With r2SCAN+rVV10, we obtain for SbTe3 in Im-3m a density of 6.68 g/cm³, an energy above competing phases of 123 meV/atom, a cohesive energy of 2.53 eV/atom and a states at Fermi level of 0.53 per eV per atom.

With r2SCAN+rVV10, we obtain for La₂S₃ in Pnma, orthorhombic a density of 4.98 g/cm³, an energy above competing phases of -77 meV/atom and a cohesive energy of 6.06 eV/atom. In experiments on it, the density is 4.9 g/cm³ (α, pycnometry). In experiments on La2S3 (phase not stated), the cohesive energy is 6.04 eV per atom (heats of formation).

Calculations on ScO₂ in C2/m, monoclinic with r2SCAN meta-GGA yield a density of 4.04 g/cm³, an energy above competing phases of 77 meV/atom and a cohesive energy of 6.38 eV/atom.

With r2SCAN meta-GGA, we obtain for In3AlP4 in P-43m a density of 4.24 g/cm³, an energy above competing phases of 9 meV/atom and a cohesive energy of 3.51 eV/atom.

With r2SCAN meta-GGA, we obtain for HfTiO4 in P21/c a density of 7.02 g/cm³, an energy above competing phases of 47 meV/atom and a cohesive energy of 7.25 eV/atom. In the lab, HfTiO4 (Pbcn) shows a density of 7.21 g/cm³.

Calculations on KBaTiNbO₆ in R3m, rhombohedral with r2SCAN meta-GGA yield a density of 5.28 g/cm³, an energy above competing phases of 6 meV/atom and a cohesive energy of 6.19 eV/atom.

With r2SCAN meta-GGA, we obtain for Re3Ni in Pm-3m a density of 18.80 g/cm³, an energy above competing phases of 130 meV/atom, a cohesive energy of 6.81 eV/atom and a states at Fermi level of 0.60 per eV per atom.

With r2SCAN meta-GGA, we obtain for hexagonal CrSi₂ a density of 5.17 g/cm³, an energy above competing phases of 21 meV/atom and a cohesive energy of 4.52 eV/atom. When it is measured, the density is 5 g/cm³ (hexagonal, theoretical density).

With r2SCAN meta-GGA, we obtain for SrSbO₂Br in Cmcm, orthorhombic a density of 5.31 g/cm³, an energy above competing phases of -67 meV/atom and a cohesive energy of 4.48 eV/atom.

With r2SCAN meta-GGA, we obtain for LaMn in Pm3̄m, cubic a density of 5.85 g/cm³, an energy above competing phases of 74 meV/atom, a cohesive energy of 3.52 eV/atom and a states at Fermi level of 0.81 per eV per atom.

Calculations on Pb₃Ti₄SnW₄O₂₄ in P1, triclinic with r2SCAN meta-GGA yield a density of 7.62 g/cm³, an energy above competing phases of 27 meV/atom and a cohesive energy of 6.09 eV/atom.

With r2SCAN+rVV10, we obtain for Li3ScTiV3Co5Ge5 in Cm a density of 6.75 g/cm³, an energy above competing phases of 39 meV/atom and a cohesive energy of 4.54 eV/atom.